## substitutional P at the Ir site of the Σ5 (310)[001] symmetric tilt grain boundary in CsCl-type IrAl, ground-state solute position, one solute per 0.85 nm² of boundary
r2SCAN results
nearest Ir neighbor distance of the P solute: 2.27 angstrom
nearest Al neighbor distance of the P solute: 2.43 angstrom
net atomic charge of the P solute (Bader): -0.36 e
Voronoi atomic volume of segregated P: 13.6 Å^3